[r2SCAN] Au8CuSn2 (Immm), neutral Au vacancy (10-fold site), 33-atom cell: density of states within about 0.4 eV of the Fermi energy = 0.311 states/eV per atom
[r2SCAN] TiNbGe (P4/nmm), Mn substituting for Ti, 1 in 8: density of states within about 0.4 eV of the Fermi energy = 0.632 states/eV per atom
[HSE06] Na2RuF6 (P-31m), cadmium-on-sodium substitution (Cd(Na)), site fraction 1/6: density of states within about 0.4 eV of the Fermi energy = 0.155 states/eV per atom, electron spin polarization in an energy window around EF = -100 %, total spin magnetic moment of the cell = 5 Bohr magnetons, highest spin moment of any atom = 1.160 Bohr magnetons
[PBEsol] Au3Ag7In2 (P2/m), cadmium-on-indium substitution (Cd(In)), site fraction 1/4: density of states within about 0.4 eV of the Fermi energy = 0.318 states/eV per atom